| compound | symmetry | system | functional | remark | result |
|---|---|---|---|---|---|
| wurtzite Ga$_{0.67}$Sc$_{0.33}$N(0001) capacitor with short-circuited Cu(111) electrodes | - | 8 cation planes thick, ordered alloy with zigzag chains of the rarer cation, fcc Cu strained to fit the film, abrupt single-domain model | r2SCAN+rVV10 | the same calculation in HSE06 missed its lab check | E$_{C}$ − E$_{F}$ at the interface that the polarisation points away from 1.83 eV; electron Schottky barrier height with polarization pointing toward the interface 1.86 eV; hole injection barrier at the electrode from which the polarization points away 1.65 eV; hole injection barrier at the electrode to which the polarization points 1.62 eV |
| indium gallium oxide (amorphous, 1 In per 5 Ga) | - | O atom (bonded to 1 In and 3 Ga; to 3 Ga without the defect; 2.55 Å from the defect) at an O vacancy holding two H (charge +2; as one H on metal and a hydroxyl; the missing O was bonded to 1 In and 2 Ga; nearest metals Ga at 1.8 Å, Ga at 1.9 Å, In at 2.3 Å, Ga at 3.1 Å and Ga at 3.3 Å) | DFT-r2SCAN | such values missed their lab check; a learned potential made the glass | ¹⁷O QCC (C_Q) 3.51 MHz; EFG asymmetry parameter η 0.83 |
| β-Si3N4(0001) with 6.0 NH2 and 6.0 NH per nm² | - | reaction N-H* + InCp → N-In* + CpH (first ligand exchange), 1.50 nm² cell | r2SCAN+rVV10 | - | reaction-induced change in the cell's outward surface dipole, with any gaseous byproduct removed, relative to the surface before the step -0.22 e Å |
| adsorbate-free W(110) | - | intact adsorbed AlMe2(OiPr), coverage 0.88 per nm² | r2SCAN on r2SCAN+rVV10 geometries | at best metastable, as a reacted form is lower | work function of the adsorbate-covered surface 4.07 eV |
| porous OSG (SiCOH) network of composition Si$_{27}$C$_{18}$O$_{45}$H$_{54}$ with three Si atoms for every two methyl groups | - | reaction Si-CH3 + H2S → Si-SH + CH4 of one molecule with one Si-CH3 bond, at one 1.84 Å bond picked as typical, with the attacked Si bonded to O at 1.62, O at 1.62, O at 1.64 and C at 1.84 Å, and the leaving C to H at 1.09, H at 1.09, H at 1.10 and Si at 1.84 Å at angles of 111°, 111° and 111° to the bond | transition-state theory on r2SCAN+rVV10 | not checked against measurements; the glass is a bond-switching model; may be several orders of magnitude too high; no tunnelling or back reaction | log10 of the reaction rate constant k in s⁻¹ at 25 °C, starting from the molecular precursor state beside the bond -31.0; log₁₀ k$_{eff}$ (effective rate per bond in s⁻¹, equilibrium with 1 bar gas, 25 °C) -32.7 |
| added N atom at a regular Si-Si bond near the SiO$_{2}$/Si(001) interface | - | 0.2 Å into the amorphous SiO2 from interface 2 | DFT-HSE06 | one site in one model; its rebonding leaves an atom further out short of a bond; not checked against measurements | energy required to remove N as a free atom with E$_{F}$ at the bottom of the Si conduction band 5.12 eV |
| gas-phase ion-pair formation e⁻ + Zr(NMe2) → Zr⁻ + NMe2⁺ (rearranged) + e⁻ | - | - | B2GP-PLYP-D3(BJ)//ωB97X-D3(BJ) | not checked against measurements; a ground state's spin is unsure; an atom's spin-orbit lowering may be too small | thermochemical threshold at 0 K 9.08 eV |
| the reaction SiH3Cl* → SiH3* + Cl* on Si-terminated tetragonal WSi2(112) precovered with 9.6 CO per nm² | - | 1.24 nm² cell | harmonic transition-state theory on rev-vdW-DF2 | this method missed its lab check on clean surfaces' barriers; the layer has a lower arrangement that the search missed; the surface itself rearranges; counts from the reactant's rearranged layer; the top may be too high, as its layer is in a higher form than the reactant's; the search may have missed a lower arrangement of the layer; may include a further rebuilding of the surface; the layer is metastable | log10 γ (reaction probability per gas-phase collision with the surface, no blocking by the layer, 300 °C) -13.4 |
| zinc-blende ZnS | F-43m, No. 216 | Zn-site Ag, in the growth that favours it most, with chemical potentials relative to the elements of -0.17 eV for Ag and -1.93 eV for Zn | r2SCAN with HSE06 band edges | the defect may not keep this charge in a larger cell; not checked against measurements | formation energy in the +1 charge state with the Fermi level at the valence band maximum 1.06 eV |
| gaseous MoCp | - | name: (cyclopentadienyl)molybdenum | r2SCAN-D4//ωB97X-D3(BJ) | - | adiabatic electron affinity E$_{ea}$ 1.06 eV |
| Cl-adsorbed Ge(100) (θ = 7.8 Cl/nm², clean starting surface: p(2×2), buckled dimers) | - | removal of one surface atom as GeCl4(g), 1.28 nm² cell | HSE06//r2SCAN+rVV10 | not checked against measurements; a rebuilt layer, which a real surface needn't reach; an upper bound | removal energy of the most easily removed site found, with surface species providing any ligands 1.25 eV |
| a-InGaZnO$_{4}$ (low density, 5.53 g/cc) | - | O atom (bonded to 2 In, 1 Ga and 1 Zn; 2.95 Å from the defect) at an O vacancy with one H 2.7 Å away (charge -1; as H on metal; the missing O was bonded to 1 Ga and 2 Zn; the metals nearest to the vacant site are Ga at 1.4 Å, Zn at 1.8 Å, Ga at 2.9 Å, Zn at 3.4 Å and Ga at 3.7 Å) | LAK on r2SCAN geometries | such values missed their lab check; a learned potential made the glass; metals trap two of the electrons, and in HSE06 such forms are almost never as stable as charge +1; the sign means little, as η is near 1 | ¹⁷O QCC (C_Q) -3.37 MHz |
| sixth transition state in the aqueous cleavage of the Si-N bond of Si(NH2)3-NH2 (a cluster model of silicon nitride) by H3PO4 | - | 4 further explicit waters, etchant at 1 mol/L, associative path; at this point: Si-N breaks | ωB97M-V/SMD//B3LYP-D4 | - | Wiberg bond index of the Si–N bond to the leaving group 0.05; IAO partial charge of the central Si 1.82 e; IAO-derived partial atomic charge on the N being displaced -0.87 e |
| initially bare Mo(110), then modified (added H: 1.2 per nm²) | - | recoil ejection of H from the surface, kick along the outward normal to the H atom, which has 3 H-Mo bonds to the surface and is outermost, 0.84 nm² cell at 0 K | r2SCAN molecular dynamics | this method missed its lab check on differences between elements' cohesive energies; from the kinematics of one elastic head-on hit from behind, so not a sputtering threshold | He ion energy at which the maximum energy transfer equals the threshold recoil energy 4.94 eV; Ne ion energy at which the maximum energy transfer equals the threshold recoil energy 17.5 eV; Ar ion energy at which the maximum energy transfer equals the threshold recoil energy 33.0 eV; Kr ion energy at which the maximum energy transfer equals the threshold recoil energy 67.5 eV; Xe ion energy at which the maximum energy transfer equals the threshold recoil energy 105 eV; threshold electron energy for knock-on ejection 1.46 keV |
| gallium zinc oxide (amorphous, 5 Ga per 1 Zn) | - | O atom (bonded to 2 Ga and 1 Zn at 1.86 to 1.87 Å), defect-free, quenched sample 7 | HSE06 on r2SCAN geometries | such values missed their lab check; a learned potential made the glass | ¹⁷O QCC (C_Q) 6.21 MHz |
| diffusion of the pair of substitutional S and a vacancy on Al sites in bulk CsCl-type RuAl | - | - | RPBE | not checked against measurements; the defect's lowest form includes an antisite, and might come apart; not relaxed in its magnetic state | activation energy for migration 2.96 eV |
| MoBr$_{4}$* dissociation to MoBr$_{3}$* + Br* on the (110) face of Si-terminated Mo$_{3}$Si carrying 3.7 N(CH$_{3}$)$_{2}$ per nm² | - | 1.35 nm² cell | harmonic transition-state theory on optB88-vdW//rev-vdW-DF2 | the same calculation in rev-vdW-DF2 missed its lab check on clean surfaces' barriers; the layer rearranges into a higher form than its reference, and a lower one may exist; the search may have missed a lower arrangement of the layer; may be too fast, as any rise to the separated fragments isn't counted | log10 of the forward rate constant in s⁻¹ at 200 °C 9.7; log10 of the forward rate constant in s⁻¹ at 300 °C 10.2; log10 of the forward rate constant in s⁻¹ at 400 °C 10.5 |
| hydroxylated m-HfO$_{2}$(-111) with terminal and bridging OH coverages of 2.3 and 2.3 nm⁻² | - | O atom (in H2O2Zr; bonded to H and Zr, and to Hf of the surface) of the adsorbed product of the step O-H* + O-Zr(OH)3* → (O)2Zr(OH)2* + H2O (earlier: ZrCl4 binds at O-H and loses Cl as HCl, then H2O replaces the grafted group's Cl with OH, releasing HCl (three times)), coverage 0.76 per nm² | PBEsol ΔSCF on r2SCAN+rVV10 geometries | not checked against measurements; the product may have lower forms | O 1s chemical shift referenced to the oxygen atom bonded to 2 H in the free H$_{2}$O molecule -2.72 eV |
| CH$_{3}$CHI adsorbed on O-precovered Ru(0001) with 9.8 O atoms per nm² | - | 1.02 nm² cell | rev-vdW-DF2 | - | minimum adsorbate–surface C–Ru distance 2.13 Å; minimum adsorbate–surface I–Ru distance 2.74 Å; intra-adsorbate C–H bond length 1.10 Å; intra-adsorbate C–C bond length 1.51 Å; intra-adsorbate C–I bond length 2.28 Å |
| amorphous Ga2O3 | - | O atom (bonded to 3 Ga; to 4 Ga without the defect; 2.36 Å from the defect) at an O vacancy (charge 0; the missing O was bonded to 3 Ga; nearest metals Ga at 1.6 Å, Ga at 1.7 Å, Ga at 1.8 Å, Ga at 3.2 Å and Ga at 3.4 Å) | DFT-r2SCAN | not checked against measurements; a learned potential made the glass; with the core hole its sign may differ | O 1s binding energy shift without final-state effects, relative to the O average in the defect-free film 0.20 eV; O 1s binding energy shift without final-state effects, relative to the same atom in the absence of the defect 0.01 eV |
| gallium zinc oxide (amorphous, 1 Ga per 1 Zn) | - | O atom (bonded to 2 Ga and 2 Zn; 3.46 Å from the defect) at an O vacancy holding one H (charge -1; as H on metal; the missing O was bonded to 2 Ga and 2 Zn; nearest metals Ga at 1.7 Å, Zn at 2.1 Å, Ga at 2.3 Å, Zn at 2.4 Å and Zn at 2.8 Å) | DFT-r2SCAN | not checked against measurements; a learned potential made the glass; it may ionize in a larger cell; metals trap two of the electrons; without the cell's charged background, about 0.2 eV higher per unit of positive charge; with the core hole its sign may differ | O 1s binding energy shift without final-state effects, relative to the O average in the defect-free film 0.21 eV; O 1s binding energy shift without final-state effects, relative to the same atom in the absence of the defect -0.39 eV |
| dangling bond of N3≡Ga• type near the GaN(1-100)/SiO$_{2}$ interface | - | 0.7 Å into the GaN from interface 2, total charge 0, reaction: Ga• + HF → Ga-F + H | r2SCAN + transition-state theory with a kT/h prefactor | one path at one site in one model; an end point may not be fully relaxed; more than one step, with one saddle converged; not checked against measurements | log10 of the forward rate constant (s⁻¹) from the ZPE-corrected barrier at 125 °C -1.5; log10 of the forward rate constant (s⁻¹) from the ZPE-corrected barrier at 400 °C 4.6; decadic logarithm of the ZPVE-corrected rate constant of the reverse reaction in s⁻¹ at 125 °C 5.4; decadic logarithm of the ZPVE-corrected rate constant of the reverse reaction in s⁻¹ at 400 °C 8.7 |
| bare Ni(111) substrate | - | ordered monolayer of the carboxylic acid C12H24O3 (R-COOH → RCOO* + ½ H2, R = 11-hydroxyundecyl), 5.5 molecules per nm², 2 per cell | rev-vdW-DF2 | - | N$_{gauche}$ in the tails 0 per cell; mean molecule–substrate bond count 2 per molecule; bond length ⟨r(O_mol–Ni_surf)⟩ 1.95 Å |
| abstraction Ga(C$_{2}$H$_{5}$)$_{3}$(g) + F(g) → Ga(CH$_{3}$CH)(C$_{2}$H$_{5}$)$_{2}$(g) + HF(g) | - | - | r2SCAN-D4//ωB97X-D3(BJ) | - | enthalpy change from reactants to products at 298 K -184.0 kJ mol⁻¹ |
| ferroelectric ZrO$_{2}$ (space group Pca2_1) doped with aluminum at 12.5% of the cation sites in clusters of neighboring atoms and compensated by vacancies at 3.12% of the oxygen sites | - | stress-free, Zr28Al4O62 cell, uniform polarization reversal with oxygen crossing the cation planes, through Pbcm | r2SCAN+rVV10 | not checked against measurements | energy barrier for polarization reversal 132.3 meV per formula unit; energy difference between the reversed and initial states at fixed dopant positions 5.7 meV per formula unit; P$_{sp}$ (half the switching charge along c) 82.1 μC/cm² |
| reaction CO* → C* + O* on Si-terminated NbSi2(10-12) precovered with 11.7 O per nm² | - | 1.53 nm² cell | harmonic transition-state theory on r2SCAN+rVV10//rev-vdW-DF2 | the same calculation in rev-vdW-DF2 missed its lab check on clean surfaces' barriers; the surface itself rearranges; the layer rearranges into a higher form than its reference, and a lower one may exist; the layer has a lower arrangement that the search missed; may include a further rebuilding of the surface | log10 of the forward rate constant in s⁻¹ at 200 °C 10.6; log10 of the forward rate constant in s⁻¹ at 300 °C 10.8; log10 of the forward rate constant in s⁻¹ at 400 °C 10.9 |
| monoclinic (P21/c) HfO2 with Ho on 12.5% of the cation sites and compensating vacancies on 3.12% of the O sites | - | stress-free, one quasi-random Hf28Ho4O62 cell | r2SCAN+rVV10 | - | average QTAIM atomic charge of Ho 2.20 e; average QTAIM atomic charge of Hf 2.71 e; average QTAIM atomic charge of O -1.37 e |
| A-La$_{2}$O$_{3}$ | - | F-vacancy pair (F$_{\mathrm{O}}$–Va$_{\mathrm{O}}$), charge -2, spin 3/2, on the O site with 6 La at a mean 2.73 Å and the O site with 4 La at a mean 2.39 Å, about Cs symmetry, nucleus: La with 6 O at 2.31 to 2.73 Å and 1 F at 2.96 Å, 3.83 Å from the atom with the most spin | PBEsol on HSE06 geometries | hardly checked against measurements for such a metal; the ground state is unsure; the orbital term is left out, and may be large; the isotropic part lacks core polarization | isotropic HFCC for lanthanum-139 65.8 MHz; anisotropic ¹³⁹La hyperfine coupling constant b (A∥ = a + 2b) 7.40 MHz |
| H$_{3}$PO$_{4}$-mediated splitting of the Ga–O bond in the Ga(OH)$_{2}$(H$_{2}$O)-OSi(OH)$_{3}$ cluster model of gallium silicate in aqueous media | - | 3 further explicit waters, etchant at 1 mol/L, a path on which the metal first binds the new group | ωB97M-V/SMD//B3LYP-D4 | this method missed its lab check; includes the metal's uptake of water; the metal may hold too few waters; forms with a further bridge, which can be much lower, were left out | free energy of the pre-reaction complex with respect to the isolated reactants at 25 °C -25.2 kJ mol⁻¹; ΔG for forming the first intermediate, with the bond unbroken and a new non-water ligand on the metal, from the separate reactants at 25 °C -0.5 kJ mol⁻¹; Gibbs free energy change from the isolated reactants to the second transition state (hydrogen transfer) at 25 °C 2.0 kJ mol⁻¹; free energy of intermediate 2, with the bond unbroken and a new non-aqua ligand on the metal centre, relative to the isolated reactants at 25 °C -42.7 kJ mol⁻¹; free energy of intermediate 3 with respect to the isolated reactants at 25 °C (bond not yet cleaved, metal bearing a new group other than water) -23.2 kJ mol⁻¹; ΔG(TS4) vs. separated reactants (Ga–O cleavage, 25 °C) -12.1 kJ mol⁻¹ |
| hydroxylated ZnO (wurtzite) (0001), 5.6 bridging OH/nm^2 | - | reaction O-ZnEt* + O → O-ZnO* + Et (ligand's substitution by a radical; following O-H* + ZnEt2 → O-ZnEt* + C2H6; the grafted Zn is bonded to one O and one OH of the surface), 1.08 nm² cell | rev-vdW-DF2//r2SCAN+rVV10 | not checked against measurements; other bonds change too; the polar slab has an unscreened field | reaction energy after desorption of the gaseous product, relative to the separated reactants -1.56 eV |
| protolytic elimination of CH$_{4}$ from Ta(CH$_{3}$)$_{2}$Cl$_{3}$ + HCl to form Ta(CH$_{3}$)Cl$_{4}$ in the gas phase | - | - | transition-state theory with Eckart tunneling on CCSD(T)//ωB97X-D3(BJ) | the same calculation in ωB97M-V missed its lab check on rates; its basis overbinds saddles with such heavy atoms, so the barrier is probably too low | log10 of the high-pressure-limit rate constant (cm³ molecule⁻¹ s⁻¹) at 100 °C -18.4; log10 of the high-pressure-limit rate constant (cm³ molecule⁻¹ s⁻¹) at 200 °C -17.4; log10 of the high-pressure-limit rate constant (cm³ molecule⁻¹ s⁻¹) at 300 °C -16.7; log10 of the high-pressure-limit rate constant (cm³ molecule⁻¹ s⁻¹) at 400 °C -16.2 |
| α-quartz SiO$_{2}$ | - | Hf-Cu pair (Hf$_{\mathrm{Si}}$–Cu$_{\mathrm{i}}$), charge 0, spin 1/2, about C1 symmetry, nucleus: O with 2 Si at 1.63 to 1.64 Å and 1 Cu at 2.14 Å, 2.14 Å from the atom with the most spin | r2SCAN on HSE06 geometries | this charge is never the stable one; in a test radical the isotropic part was over 25% off the all-electron value | a$_{iso}$(¹⁷O) -30.6 MHz; anisotropic part b of the ¹⁷O hyperfine interaction (A∥ = a$_{iso}$ + 2b) -2.49 MHz |